| Crystal | Case | Theory | Remark | Result |
|---|---|---|---|---|
| freestanding (110)-oriented tetragonal HfO2 (P42/nmc) thin film with a thickness of 6 cation layers | indexed on a 3.6 × 3.6 × 5.2 Å cell, bare, held to its symmetry | r2SCAN+rVV10 | not checked against measurements; keeps its phase only while its symmetry is held | mean cation Bader charge in cation layer 1 (counted from the surface, mean of both faces) 2.59 e; mean cation Bader charge in cation layer 2 (counted from the surface, mean of both faces) 2.67 e; mean cation Bader charge in cation layer 3 (counted from the surface, mean of both faces) 2.66 e |
| freestanding (100)-oriented tetragonal ZrO2 (P42/nmc) thin film with a thickness of 8 cation layers | indexed on a 3.6 × 3.6 × 5.2 Å cell, at -3% biaxial strain, bare | r2SCAN+rVV10 | not checked against measurements; the film left that phase as it relaxed, and what it became depends on the search | mean cation Bader charge in cation layer 1 (counted from the surface, mean of both faces) 2.62 e; mean cation Bader charge in cation layer 2 (counted from the surface, mean of both faces) 2.66 e; mean cation Bader charge in cation layer 3 (counted from the surface, mean of both faces) 2.69 e; mean cation Bader charge in cation layer 4 (counted from the surface, mean of both faces) 2.68 e |
| freestanding (-111)-oriented monoclinic Hf0.5Zr0.5O2 (P21/c) thin film with a thickness of 5 cation layers | Hf and Zr in alternate planes, in-plane lattice relaxed, with areas as cut, bare | r2SCAN+rVV10 | not checked against measurements | mean cation Bader charge in cation layer 1 (counted from the surface, mean of both faces) 2.63 e; mean cation Bader charge in cation layer 2 (counted from the surface, mean of both faces) 2.66 e; mean cation Bader charge in cation layer 3 (counted from the surface, mean of both faces) 2.66 e |
| free-standing (110) film of 8 cation layers cut from zinc blende (F-43m) AlN | indexed on a 4.4 × 4.4 × 4.4 Å cell, bare | r2SCAN+rVV10 | not checked against measurements | mean cation Bader charge in cation layer 1 (counted from the surface, mean of both faces) 2.35 e; mean cation Bader charge in cation layer 2 (counted from the surface, mean of both faces) 2.41 e; mean cation Bader charge in cation layer 3 (counted from the surface, mean of both faces) 2.40 e; mean cation Bader charge in cation layer 4 (counted from the surface, mean of both faces) 2.41 e |
| free-standing α-Al2O3 in the corundum structure (R-3c, (01-12) slab, thickness = 8 cation layers) | indexed on a 4.8 × 4.8 × 13.0 Å cell, at -2% biaxial strain, bare | r2SCAN+rVV10 | not checked against measurements | mean cation Bader charge in cation layer 1 (counted from the surface, mean of both faces) 2.50 e; mean cation Bader charge in cation layer 2 (counted from the surface, mean of both faces) 2.51 e; mean cation Bader charge in cation layer 3 (counted from the surface, mean of both faces) 2.52 e; mean cation Bader charge in cation layer 4 (counted from the surface, mean of both faces) 2.52 e |
| substrate-free film of 3 cation layers cut parallel to (10-10) from a wurtzite-type ZnO crystal (P63mc) | bare | r2SCAN+rVV10 | not checked against measurements | mean cation Bader charge in cation layer 1 (counted from the surface, mean of both faces) 1.24 e; mean cation Bader charge in cation layer 2 (counted from the surface, mean of both faces) 1.25 e |
| freestanding (100)-oriented rutile TiO2 (P42/mnm) film 6 cation layers thick | 2×2 cell, with 3 NH3 taken up on each face per 54 Å² cell | r2SCAN+rVV10 | not checked against measurements | mean cation Bader charge in cation layer 1 (counted from the surface, mean of both faces) 2.30 e; mean cation Bader charge in cation layer 2 (counted from the surface, mean of both faces) 2.36 e; mean cation Bader charge in cation layer 3 (counted from the surface, mean of both faces) 2.36 e |